Q: What does r²SCAN+SOC give for CsLiCdTe2 (space group I-4m2, #119)?
A: The hole mass (harmonic mean over directions) is 0.455 m_e.

Q: What does r²SCAN+D3(BJ)-ATM give for Ba5Bi2O2 (space group C2/m, #12) (remark: doubtful)?
A: The hole mass (harmonic mean over directions) is 1.198 m_e.

Q: What does LDA give for LiMnCl3 (space group R-3, #148) (remark: doubtful)?
A: The hole mass (harmonic mean over directions) is 2.136 m_e.

Task: estimate the HISS result for GdAlF6 (space group Fm-3m, #225) (remark: doubtful).
Answer: hole mass (harmonic mean over directions) 5.193 m_e

Task: estimate the r²SCAN+D3(BJ) result for a 2D slab of Po2Bi2S (space group R-3m, #166) (number of layers: 2).
Answer: hole mass (harmonic mean over directions) 0.249 m_e

Task: estimate the PBEsol+D3(BJ) result for a sheet of SbTeCl (space group P3m1) (1 layer).
Answer: hole mass (harmonic mean over directions) 1.077 m_e

Task: estimate the PBEsol result for MgAl2SnO6 (space group R3, #146).
Answer: hole mass (harmonic mean over directions) 1.769 m_e, shear modulus (Hill average) 110.8 GPa, Young's modulus (Hill average) 279.2 GPa, elastic constant C11 374.2 GPa, elastic constant C12 144.8 GPa and elastic constant C13 100.7 GPa

Task: estimate the r2SCAN result for Y2In4O9 (space group Cm, #8).
Answer: hole mass (harmonic mean over directions) 1.474 m_e and energy of mixing from Y2O3 and In2O3 in the C2/m structure -5.350 meV/atom

Q: What does mBEEF give for a sheet of γ-H4NBr (space group P4/nmm) (2 layers)?
A: The hole mass (harmonic mean over directions) is 7.093 m_e.

Q: What does PBEsol give for Na3BrI2 (space group I4/mmm, #139) (remark: doubtful)?
A: The hole mass (harmonic mean over directions) is 0.842 m_e.

Q: What does rVV10 give for Y2Ga2ICl7 (space group P1)?
A: The hole mass (harmonic mean over directions) is 0.789 m_e, the shear modulus (Hill average) is 5.38 GPa, the Young's modulus (Hill average) is 14.22 GPa, the highest zone-centre vibration of the computed cell is 270.3 cm⁻¹, the energy of mixing from YGaI4 and YGaCl4 in the C2/m structure is 10.22 meV/atom and the Poisson's ratio (Hill average) is 0.321.

Q: What does mTASK give for a 2D slab of CrPS3Te (space group C2/m, #12) (1-layer slab)?
A: The hole mass (harmonic mean over directions) is 1.905 m_e and the largest spin moment on one atom is 3.448 μB.

Task: estimate the r2SCAN result for Al2TeSSe (space group Cc).
Answer: hole mass (harmonic mean over directions) 0.653 m_e, shear modulus (Hill average) 17.11 GPa, Young's modulus (Hill average) 42.39 GPa, energy of mixing from Al2S2Se and Al2Te2Se in the I41md structure -0.317 meV/atom, Poisson's ratio (Hill average) 0.239 and longitudinal speed of sound in a polycrystal 3.841 km/s

Q: What does PBEsol give for ScIn2Ga2N5 (space group Cm, #8) (remark: doubtful)?
A: The hole mass (harmonic mean over directions) is 0.491 m_e.

Task: estimate the vdW-DF-cx result for KTlCdSnTe4 (space group I222, #23).
Answer: hole mass (harmonic mean over directions) 0.625 m_e

Task: estimate the rev-vdW-DF2 result for Mo3S2Se4 (space group Cm, #8).
Answer: hole mass (harmonic mean over directions) 0.898 m_e